Calculated properties

Q: What does r2SCAN+rVV10 give for the reaction TiCl3* → TiCl2* + Cl* (further dissociation; following TiCl4 → TiCl3* + Cl*; the grafted Ti is bonded to two O of the surface) on clean w-ZnO(101̄0) (1.34 nm² cell)?
A: The Bader atomic charge Q(O) of the reacting atom in the transition-state structure is -1.28 e, the Bader atomic charge Q(Ti) of the reacting atom in the transition-state structure is 2.21 e and the Bader atomic charge Q(Cl) of the reacting atom in the transition-state structure is -0.64 e.

Q: What does r2SCAN+rVV10 give for the reaction La-O-H* + InMe3 → La-O-InMe2* + CH4 (next cycle's ligand exchange; following O-H* + LaCp3 → O-La(C5H5)2* + CpH and then O-La(C5H5)2* + H2O → O-La(C5H5)(OH)* + CpH and then O-La(C5H5)(OH)* + H2O → O-La(OH)2* + CpH; the grafted La is bonded to two O and two OH of the surface) on low-cristobalite SiO₂(101) carrying 4.9 single (Q³) SiOH groups per 100 Å² (1.63 nm² cell) (remark: the reference surface relaxed to a lower form; the starting fragment isn't quite the equation's; charges from the smooth valence density)?
A: The effective Bader charge at the TS geometry of the O atom taking part in the reaction is -1.34 e, the effective Bader charge at the TS geometry of the H atom taking part in the reaction is 0.51 e, the effective Bader charge at the TS geometry of the In atom taking part in the reaction is 1.35 e and the effective Bader charge at the TS geometry of the C atom taking part in the reaction is -0.38 e.

Q: What does r2SCAN+rVV10 give for the reaction SiCl3* → SiCl2* + Cl* (further dissociation; following Si2Cl6 → SiCl3* + SiCl3*; the grafted Si is bonded to one O of the surface; SiCl3 = trichlorosilyl) on clean (1̄11) facet of monoclinic ZrO₂ (1.33 nm² cell) (remark: the saddle covers only part of the step)?
A: The Bader atomic charge Q(O) of the reacting atom in the transition-state structure is -1.41 e, the Bader atomic charge Q(Zr) of the reacting atom in the transition-state structure is 2.65 e, the Bader atomic charge Q(Si) of the reacting atom in the transition-state structure is 3.08 e and the Bader atomic charge Q(Cl) of the reacting atom in the transition-state structure is -0.75 e.

Q: What does r2SCAN+rVV10 give for the reaction O-H* + O-Si(SiCl3)Cl2* → (O)2Si(SiCl3)Cl* + HCl (later ligand exchange; following O-H* + Si2Cl6 → O-Si(SiCl3)Cl2* + HCl; the grafted Si is bonded to one OH of the surface; SiCl3 = trichlorosilyl) on hydroxylated m-HfO₂(1̄11) (2.3 terminal OH nm⁻², 2.3 bridging OH nm⁻²) (1.31 nm² cell) (remark: a surface group had already gained or lost an atom, unlike in the equation; the saddle covers only part of the step; the starting fragment isn't quite the equation's; charges from the smooth valence density)?
A: The effective Bader charge at the TS geometry of the O atom taking part in the reaction is -1.45 e, the effective Bader charge at the TS geometry of the H atom taking part in the reaction is 0.54 e, the effective Bader charge at the TS geometry of the Si atom taking part in the reaction is 2.12 e and the effective Bader charge at the TS geometry of the Cl atom taking part in the reaction is -0.60 e.